Simulation summary

- tetragonal MnFeAs in P4/nmm: DFT (r2SCAN) formation energy per atom -0.29 eV atom⁻¹
- HfS3 in Cmcm, P on S's site, site 8g at 0.2 0.91 0.25: r2SCAN+rVV10 with HSE06 band edges (remark: further charges may be stable) (3+/+) thermodynamic transition level above the valence band edge 0.21 eV, (3+/+) thermodynamic transition level below the conduction band edge 1.58 eV, (+/0) thermodynamic transition level above the valence band edge 0.67 eV, donor ionization energy (+/0) 1.12 eV, acceptor ionization energy (0/−) 1.13 eV, (0/−) thermodynamic transition level below the conduction band edge 0.66 eV
- ErIrGa in #62, (100) surface plane, top layer Er, then Ga: DFT (r2SCAN) vacuum work function 2.86 eV
- Cu2GeS3 in #44, neutral Cu vacancy (V_Cu), Cu-rich: DFT (r2SCAN) defect formation enthalpy ΔH_f 0.50 eV
- CdZnSe2 in #156, interstitial Se (Se_i): r2SCAN+rVV10 with HSE06 band edges unpaired electron count at charge +1 1, unpaired electron count at charge 0 0.00
- C20H26CoF8N4O10 in #2, (100) surface plane, top layer H, then H (out of OH), C, CH, half a layer of H, N, C (out of CH2), N (out of CN), H, half a layer of C4H4, C (out of CN), 2 H (out of CH2), half a layer of H, H, 2 H, O (out of OH), 2 O and F: r2SCAN+rVV10 outward relaxation of surface H atoms relative to the slab center -3.57 Å
- Sr3AlAs3 in #64, Sr vacancy (V_Sr), site 8f at 0 0.17 0.15, in the growth that favours it most: r2SCAN+rVV10 with HSE06 band edges (remark: further charges may be stable) ΔH_f (E_F = E_VBM + E_g/2) 1.78 eV
- BiI3 in #162, I vacancy (V_I): r2SCAN+rVV10 with HSE06 band edges (remark: further charges may be stable) emission FWHM at 300 K for hole capture in charge state -1 0.40 eV
- CdIn4As4Se in #160, H in an interstitial position (H_i), in the growth that favours it most: r2SCAN+rVV10 with HSE06 band edges formation energy E_f of the defect with charge +1 for a Fermi level at the top of the valence band 1.02 eV, formation energy E_f of the defect with charge 0 for a Fermi level at the top of the valence band 1.45 eV, formation energy E_f of the defect with charge -1 for a Fermi level at the top of the valence band 2.68 eV
- Mg3RuPd2Sn3 in P-62m, (11-20) surface, ending in 2 Sn over RuPd2: DFT (r2SCAN) vacuum work function 4.51 eV
- SrAl4O7 in #31, (100) surface plane, top layer half a layer of SrO, then Al: DFT (r2SCAN) outward relaxation of surface Sr atoms relative to the slab center -0.25 Å, outward relaxation of surface O atoms relative to the slab center 0.15 Å
- Ba2Ge in #62, C on the Ge site (C_Ge): r2SCAN with HSE06 band edges (remark: further charges may be stable) unpaired electron count at charge +2 2, unpaired electron count at charge +1 1
- zinc-blende CdS in F-43m, Co on Cd's site: r2SCAN with HSE06 band edges unpaired electron count at charge +1 4, unpaired electron count at charge 0 3
- gamma-Cu2V2O7, (1-10) surface plane, top layer Cu2O, then 3 O, from the bulk band edges: DFT (r2SCAN) CBM depth below vacuum 6.04 eV
- stannite-type Ag2ZnSnS4, (001) surface plane, top layer half a layer of Ag, then 2 S, from the bulk band edges: hybrid DFT (HSE06) valence band maximum below the vacuum level 5.57 eV
- EuNi5As3 in Cmcm, (001) surface, ending in EuAs over Ni: DFT (r2SCAN) vacuum work function 3.08 eV
- eta-AuSn4 in #68, Ga as a dilute alloying solute: DFT (r2SCAN) (remark: it replaces Sn) ΔH_sol at saturation 0.16 eV, change in volume on solute incorporation -7.9 Å³ per solute atom
- zinc blende ZnSe in #216, F on the Se site (F_Se): r2SCAN with HSE06 band edges (+/−) thermodynamic transition level above the valence band edge 1.97 eV, (+/−) thermodynamic transition level below the conduction band edge 0.45 eV
- Cu2CdSiSe2S2 in #5, Sm on the Cd site (Sm_Cd), in the growth that favours it most: r2SCAN with HSE06 band edges formation energy E_f of the defect with charge +1 for a Fermi level at the top of the valence band 0.48 eV, formation energy E_f of the defect with charge 0 for a Fermi level at the top of the valence band 2.32 eV, formation energy E_f of the defect with charge -1 for a Fermi level at the top of the valence band 4.37 eV
- CaGa2Se4 in #97, F on the Se site (F_Se): r2SCAN+rVV10 with HSE06 band edges (remark: further charges may be stable) 0–0 transition energy for hole capture starting from charge state -1 1.57 eV, relaxation energy for hole capture in charge state -1 0.73 eV, mean phonon energy of the q → q + 1 hole-capture transition with q = -1 20 meV, lower bound to the Huang-Rhys S factor for hole capture at a centre in charge state -1 36.0, classical hole capture barrier (q = -1) 0.24 eV, vertical emission energy for radiative hole capture by the -1 state 0.84 eV
- cubic ZnO2, (110) surface plane, top layer O, then Zn2O2, from the bulk band edges: hybrid DFT (HSE06) valence band maximum below the vacuum level 6.78 eV
- ReO3-type WO3: DFT (r2SCAN) formation energy per atom -2.27 eV atom⁻¹; vs experiment: formation enthalpy = -843 kJ/mol (ReO3 type)
- Hf3Si2 in #127, (201) surface plane, top layer Si, then Hf: DFT (r2SCAN) surface energy γ 2.12 J m-2
- MoS1.486Se0.514 in #160, random solid solution: hybrid DFT (HSE06) calculated band gap in the presence of spin-orbit coupling 1.45 eV, calculated minimum direct band gap over the sampled k-points 2.07 eV, calculated band gap bowing parameter -0.10 eV